DFT results

ditantalum carbide in P-3m1, interstitial vanadium diffusion | DFT-r2SCAN | Bader charge of V (in the lowest state): -0.40 e | magnetic moment of V (in the lowest state): 0 μB | relaxation volume (in the lowest state): 17.1 Å³ | shortest V-Ta distance (in the lowest state): 2.37 Å | shortest V-C distance (in the lowest state): 2.39 Å